First-principles data

## CaLa (space group P4/nmm), (110) surface, 7.9 Å film
MS-B86bl results
WF: 2.69 eV

## TiNb3 (space group Fm-3m), (110) surface, 18.4 Å film
r2SCAN+SOC results
WF: 4.56 eV

## CaY2Ag6 (space group P6/mmm), (10-10) surface, 7.0 Å film
HSE06 results
WF: 3.74 eV

## YPdBC, (100) slab, film thickness ~9 Å, plane indexed on the ordered lattice
rev-vdW-DF2 results
WF: 3.99 eV

## Mg2AuAg, (110) slab, ~9 Å thick, outermost Ag replaced by Cu
HSE06 results
remark: doubtful
WF: 3.90 eV

## (001)-oriented AuIn surface (space group Cmcm), t_film = 12.8 Å
HSE06 results
WF: 4.33 eV

## CrMoCN (space group P3m1), (11-20) surface, 5.6 Å film
LDA results
WF: 4.58 eV

## HfZrBiSb, (11-20) slab, ~10 Å thick, outermost Bi replaced by Pb
optB88-vdW results
WF: 3.87 eV

## SrRh2As2 (space group I4/mmm), (101) surface, 7.6 Å film
r2SCAN results
WF: 4.01 eV

## (11-20)-oriented HfTaVC2 surface (space group R3m), t_film = 6.2 Å
r2SCAN+D3(BJ)-ATM results
WF: 3.33 eV

## (0001)-oriented CdSb2 surface (space group P-3m1), t_film = 21.9 Å
sX-LDA results
WF: 5.30 eV

## (110)-oriented Sr2HgGe surface (space group Fm-3m), t_film = 13.6 Å
r2SCAN results
WF: 2.98 eV

## Ba2SrMg (space group P4/mmm), (110) surface, 15.3 Å film
r2SCAN+SOC results
remark: doubtful: the differences between the cells may be largely numerical noise or rounding
WF: 2.50 eV

## (001)-oriented ScFe4P2 surface (space group P42/mnm), t_film = 7.0 Å
PBEsol results
WF: 4.40 eV

## AgInBi (space group Immm), (100) surface, 8.3 Å film
MS1 results
WF: 4.08 eV

## V2Te3, sheet
optB88-vdW results
WF: 4.70 eV

## (11-20)-oriented TiCrC surface (space group R3m), t_film = 7.4 Å
r2SCAN results
WF: 3.30 eV

## (11-20)-oriented RhAl3 surface (space group P63/mmc), t_film = 10.6 Å
MS0 results
WF: 4.55 eV

## (101)-oriented Hf4SiP surface (space group P4/mcc), t_film = 10.1 Å
rev-vdW-DF2 results
WF: 3.68 eV

## PtCu4 (space group I4/mmm), (101) surface, 10.8 Å film
PBEsol results
WF: 4.86 eV

## (11-20)-oriented Ru6Pt surface (space group R-3m), t_film = 4.0 Å
PBEsol results
WF: 4.66 eV

## Mg2NbIr (space group F-43m), (110) surface, 13.5 Å film
N12 results
WF: 3.65 eV

## (110)-oriented Sc3Ru2Ga surface (space group P4/mmm), t_film = 9.1 Å
r2SCAN results
WF: 4.04 eV

## Ni2AgSn, (100) slab, thickness ≈ 9 Å, indexed as {0001} in the underlying hexagonal cell, Sb substituted for the outermost Sn
vdW-DF2 results
WF: 4.48 eV